Calculated properties

MoN<sub>2</sub>F<sub>4</sub> in P-1 (at 2 gigapascals) was studied in r²SCAN+rVV10, where its longest distance from N to its first shell of neighbours equals 1.093 Å and its change in volume equals -10.50 %.
Within r2SCAN, GaAl<sub>2</sub>N<sub>3</sub> in Imm2 is found to have a longest distance from N to its first shell of neighbours of 1.961 Å.
AlBN<sub>2</sub> in Pm (uniaxial strain ε = +1% along [100]) was studied in r²SCAN+rVV10, where its longest distance from N to its first shell of neighbours equals 1.607 Å and its mean transverse strain equals -0.086 %.
Al2NP in Pmn21 (+1% biaxial strain in the (001) plane) was studied in r2SCAN, where its longest distance from N to its first shell of neighbours equals 2.035 Å and its strain normal to the (001) plane equals -0.555 %.